Computed values

We ran MS0 on GaAlB3N5 in R3m and found that its volume per atom is 8 Å³ per atom.
We ran GGA-PBEsol on In4BAs4Sb in R3m and found that its DOS within ~0.2 eV of EF is 0.035 states/eV per atom.
When LiScNiPb in F-43m is calculated with GGA-PBEsol (remark: doubtful), the electron band mass is 1.15 mₑ.
We ran GGA-PBEsol on InGa3Al4N8 in P3m1 (remark: without LO-TO splitting) and found that its highest-frequency Γ mode without LO–TO splitting is 817 1/cm.
We ran PET-OMat-S (machine-learned potential) on Ti3Ni2Ga in P4/mmm (remark: without LO-TO splitting) and found that its highest-frequency Γ mode without LO–TO splitting is 264 1/cm.
When MoAl4 in R-3m is calculated with r2SCAN meta-GGA, the volume per atom is 16 Å³ per atom.
When Sc2InYN4 in P4mm is calculated with evGW0@r²SCAN, the calculated minimum vertical band gap is 1.345 eV.
When PtN2O2 in R-3m (+4.5% biaxial strain in the (0001) plane, other dimensions held) is calculated with rev-vdW-DF2, the energy relative to the unstrained structure is 37.33 meV/atom and the average in-plane stress (σxx + σyy)/2 (tensile > 0) is 9.294 GPa.
We ran MACE-MPA-0 (machine-learned potential) on In5N4Sb in R3m and found that its formation energy per atom is 0.1 eV atom⁻¹.
When LiZrRhPb in F-43m is calculated with r2SCAN meta-GGA, the lattice parameter along the a axis is 6.524 angstrom, the calculated density is 9.765 g/cc and the average nearest-neighbor distance is 2.825 angstrom.
We ran LAK on Mn2FeNi in Pmm2 (at 4 GPa) and found that its DOS within ~0.2 eV of EF is 1.053 states/eV per atom and its ⟨vF⟩ is 2.252 10⁵ m/s.
We ran DFT-LDA on K2HgTe in Fm-3m and found that its formation energy per atom is -0.8 eV atom⁻¹.
When CuTaO3 in C2/m is calculated with GGA-PBEsol, the formation energy per atom is -2.1 eV atom⁻¹.
When yttrium diboride in I4/mmm is calculated with DFT-LDA, the DOS within ~0.2 eV of EF is 0.549 states/eV per atom and the ⟨vF⟩ is 5.436 10⁵ m/s.
When Zn2SeTe in P3m1 is calculated with GGA-PBEsol, the lowest optical phonon frequency at Γ (imaginary shown as negative) is 34.74 1/cm.
We ran r2SCAN meta-GGA on TiPdAl in P6_3/mmc (+2% biaxial strain in the (0001) plane) and found that its volume per atom is 16 Å³ per atom.